[DFT (PBEsol)] monoclinic Cd5Mg2O8Zn [Pm, No. 6]: E_mix (ref. MgZn3O4 and MgCd3O4, both Pm) = 6.857 meV atom⁻¹